Computed values

hybrid DFT (HSE06) run on Bi2InO4F (C2/m, No. 12), (001) biaxial strain, ε = -0.8% finished: computed lowest direct bandgap = 3.462 eV, 50th-percentile optical transition energy = 7.583 eV
DFT (r2SCAN) run on CsTlSe (P4/nmm, No. 129) finished: CBM effective mass = 0.49 m_0